Computed values

- reaction Rh(acac)(cod)* → Rh(cyclo[CCH2CH2CHCHCH2CH2CH])(acac)* + H* on Rh(211) precovered with 5.6 CH3 per nm², 1.78 nm² cell, acac: acetylacetonate, cod: 1,5-cyclooctadiene: rev-vdW-DF2 C-H separation at the saddle point for the dissociating bond 1.45 Å, ν_imag of the transition state (magnitude, slab frozen) 727 1/cm, q_ads(TS), net Bader charge -0.27 e, change in forward activation energy on including zero-point energy -0.09 eV
- Cp(ads) → cyclo[CCHCHCHCH](ads) + H(ads) on the Al-terminated (100) surface of NiAl: rev-vdW-DF2 (remark: a much lower path may exist) C-H separation at the saddle point for the dissociating bond 1.52 Å, ν_imag of the transition state (magnitude, slab frozen) 321 1/cm, q_ads(TS), net Bader charge -2.22 e, change in forward activation energy on including zero-point energy -0.16 eV